Within DFT-HSE06, Pd replacing Ta in TaSi2 (tantalum disilicide) (P3_112, no. 151) (1 of 9 replaced) is found to have a D(E) averaged from about 0.4 eV below to about 0.4 eV above EF of 0.239 states/eV per atom.

Within vdW-DF3-opt2, Sc4Sb2PS (Cmmm, no. 65) is found to have a D(E) averaged from about 0.4 eV below to about 0.4 eV above EF of 0.333 states/eV per atom and an alloy formation enthalpy from the Cmmm parent compounds Sc4Sb3S and Sc4P3S of 88.09 meV per atom.

Ir replacing Rh in EuRhAl4Si2 (P4/mmm, no. 123) (1 of 4 replaced) was studied in DFT-r2SCAN, where its D(E) averaged from about 0.4 eV below to about 0.4 eV above EF equals 0.427 states/eV per atom, its spin polarisation near the Fermi level equals 46.55 %, its total spin moment per cell equals 27.43 Bohr magnetons and its highest spin magnetic moment among all atomic sites equals 6.825 Bohr magnetons.

Te replacing Se (next to 6 La) in La4YSe5 (I4/mmm, no. 139) (1 of 25 replaced) was studied in DFT (LDA), where its D(E) averaged from about 0.4 eV below to about 0.4 eV above EF equals 0.514 states/eV per atom.